Al4Pd2YBa (Amm2, orthorhombic) / HSE06 / cell volume per atom 21.5 Å3/atom
ordered Ga0.2Al0.8N (Imm2, orthorhombic) / HSE06 / theoretical lowest direct band-gap energy E_dir 4.432 eV
YLa3P4 (Pm-3m, cubic) / PET-OMAD-S (machine-learned potential) / cell volume per atom 25.9 Å3/atom
Hg2ZnRb3Cs3Te3 (Imm2, orthorhombic) / r²SCAN / formation energy -0.82 eV per atom
ordered LaCuAl2.5Ga0.5 (Amm2, orthorhombic) / HSE06 / theoretical bandgap 0.00 eV
Lu4O (Pm-3m, cubic) / HSE06 / D(E) averaged from about 0.2 eV below to about 0.2 eV above E_F 1.020 states/eV per atom
Pt2AgIn (P4/mmm) / MS1 / cell volume per atom 16.3 Å3/atom
Al6Pd4RuCo (I4/mmm, tetragonal) / MACE-MPA-0 (machine-learned potential) (remark: doubtful: the cell and its end members may not have kept one structure) / energy of mixing ΔE_mix (reference states: CoPd2Al3 and RuPd2Al3, both in space group P4/mmm) 1.482 meV per atom